DFT results

With ωB97M-V/SMD//B3LYP-D4, we obtain for the first transition state in the aqueous cleavage of the Si-As bond of SiF3-AsH2 (a cluster model of arsenic-doped silicon) by water (3 further explicit waters, in pure water, associative path; at this point: Si-O forms) a Si(central)–As(leaving) Wiberg index of 0.98, an IAO atomic charge at the Si centre of 1.70 e, an intrinsic atomic orbital (IAO) charge of the departing arsenic of -0.05 e and a Si-O WBO (bond being formed) of 0.22.